DFT results

We ran r2SCAN+U on HfNiCuO4 [Pc, No. 7] and found that its density ρ is 7.98 g/cm3 and its E_compound − E_competing phases is 57 meV/atom.

We ran r²SCAN on AlMgGeN3 [R3m, No. 160] and found that its enthalpy of formation is -0.83 eV atom⁻¹.

We ran r²SCAN on Al17BeFe9 (110) [I4mm, No. 107] and found that its surface formation energy is 1.51 J m⁻².

When BSe [C2/m, No. 12] is calculated with the learned potential PET-MAD, at its own relaxed structure and not DFT's, the MLIP-relaxed volume is 17.37 Å3/atom, the formation energy from a machine learning potential at its own optimized geometries is -0.232 eV atom⁻¹ and the ML-potential decomposition energy (negative if stable, all structures relaxed with the same potential) is -19 meV/atom.

We ran HSE06+D3 on WHfO5 [P-1, No. 2] and found that its calculated E_gap is 5.03 eV.

We ran HSE06, with r2SCAN's spin-orbit correction on InZn2AgSe4 [I-4, No. 82] (light: sun, lifetime: 1, gap: HSE06, bands: semilocal) and found that its calculated band-gap energy (Eg) in the PV cell is 1.36 eV.

When Fe2(S2)(SO4)2·22H2O [P-1, No. 2] is calculated with r2SCAN+rVV10, the calculated E_gap is 1.19 eV.

When Bi3Ga4Sb [P-43m, No. 215] is calculated with r2SCAN+rVV10, the mean atomic volume is 30.7 Å3/atom.

We ran r²SCAN on the (100) surface of LaTh2Mn3C6 [Amm2] and found that its surface formation energy is 1.65 J m⁻².

When VFeLi2O4 [I-4m2, No. 119] (start: r²SCAN+U) is calculated with G₀W₀@r2SCAN+U, the G0W0 band gap starting from r2SCAN+U is 1.55 eV, the minimum spin-conserving direct band gap (G0W0 on r2SCAN+U) is 1.62 eV, the CBM exchange splitting (G0W0, r²SCAN+U starting point) is 0.00 eV and the spin splitting ΔE_VBM (G₀W₀/r²SCAN+U) is 0.00 eV.

When GeWO5 [Ima2] is calculated with r2SCAN+rVV10, the mean atomic volume is 13.2 Å3/atom.

When Ga2Ge3Bi5 [I4/mmm] is calculated with r2SCAN+rVV10, the enthalpy of formation is 0.21 eV atom⁻¹.

We ran r²SCAN on La2Sr2O5 [P2_1/m, No. 11] and found that its density ρ is 5.76 g/cm3, its E_compound − E_competing phases is 35 meV/atom and its cohesive energy is 6.18 eV atom⁻¹.

We ran r2SCAN+U+rVV10 on WFeBr3Cl3 [Pmma, No. 51] and found that its enthalpy of formation is -0.81 eV atom⁻¹.

Measurements on VO2 (P42/mnm) find a Curie-Weiss temperature of -629 K (fit above the metal-insulator transition). We ran HSE06 fit to orders on VO2 [Pca2_1, No. 29] (transition: Curie) and found that its MFA Curie temperature from a fit to magnetic orderings calculated with HSE06 is 159 K, its paramagnetic Curie temperature θp by energy-mapping analysis with HSE06 is 159 K, its magnon bandwidth W from a fit to HSE06 energies of magnetic configurations is 141 meV and its spin-wave stiffness constant from a fit to HSE06 energies of magnetic configurations is 151 meV Å².

We ran HSE06 fit to orders on MoSbO4 [I4_1md, No. 109] (transition: Néel) and found that its paramagnetic Curie temperature θp by energy-mapping analysis with HSE06 is -329 K.

When HgCuSm [P6_3/mmc, No. 194] is calculated with r²SCAN, the enthalpy of formation is -0.38 eV atom⁻¹.

When bcc Ba (ISPIN = 1) is calculated with r²SCAN, the enthalpy of formation is 0.00 eV atom⁻¹.

When Mo4YN5 [P2/c, No. 13] is calculated with r²SCAN, the enthalpy of formation is -0.74 eV atom⁻¹.

We ran r2SCAN+rVV10 on Be7C2N2 [P-4m2, No. 115] and found that its enthalpy of formation is -0.65 eV atom⁻¹.

We ran r2SCAN+rVV10 on ordered GeSe0.8S0.2 [Pnma, No. 62] and found that its density ρ is 5.17 g/cm3, its E_compound − E_competing phases is 48 meV/atom and its cohesive energy is 3.62 eV atom⁻¹.

When Fe4S3 [P6_3, No. 173] is calculated with r2SCAN+rVV10, the magnetic moment per atom is 0.00 μ_B/atom.

When BaPtO3 [Pm-3m] is calculated with r²SCAN, the mean atomic volume is 13.5 Å3/atom.

We ran r2SCAN+rVV10 on Mo4MnCoNiB7N7S8Cl6 [P3, No. 143] and found that its density ρ is 3.51 g/cm3, its E_compound − E_competing phases is 37 meV/atom and its cohesive energy is 5.41 eV atom⁻¹.